At the r2SCAN level, monoclinic La$_{3}$Pt$_{4}$Zn$_{7}$ in C2/m shows a modulus of rigidity (G) of 24.1 GPa, a Young modulus of 66.9 GPa, a negative ratio of transverse to axial strain of 0.39, a theoretical density of 10.2 g/cc, a hydrostatic bulk modulus of 97.1 GPa and a universal anisotropy index A^U of 0.66.